DFT results

Sc substituting for Al at the coincidence interface of Al3Sc(111) with Ru(0001), most stable site, one antisite atom per 0.87 nm², matched at 3:13 surface cells, rotated by 16.1°, Ru strained by 2.7% and 2.7%; r²SCAN (remark: an idealized interface, with no sites tried inside the Ru); shortest Sc-Ru distance from the antisite atom 2.48 Å; shortest Sc-Al distance from the antisite atom 2.78 Å; shortest Sc-Sc distance from the antisite atom 2.98 Å; Hirshfeld magnetic moment of the Sc antisite atom 0.00 μB; Voronoi volume of the Sc antisite atom 17.7 Å³